Simulation summary

- CF4 on α-quartz SiO2(0001) with 9.7 geminal silanols per nm², not dissociated, surface concentration 0.70E14 cm-2: r2SCAN+rVV10 E_def,surf 0.00 eV, adsorbate contribution to the deformation energy 0.00 eV, interaction energy (E_int) of the distorted fragments, adsorbate and surface -0.24 eV, E_ads,nl (nonlocal dispersion part of the adsorption energy) -0.15 eV, ZPE change on adsorption 0.01 eV, maximum adsorbate vibrational wavenumber (harmonic approximation) 1247 cm⁻¹
- freestanding (10-10)-oriented film of wurtzite AlN (P63mc, 6 cation layers thick), bare 3×2 slab: one-shot HSE06 on r2SCAN+rVV10 orbitals and geometries (remark: this method missed its lab check; the k-mesh can miss a band edge) ionisation energy from the bulk band edge (mean of both faces) 6.83 eV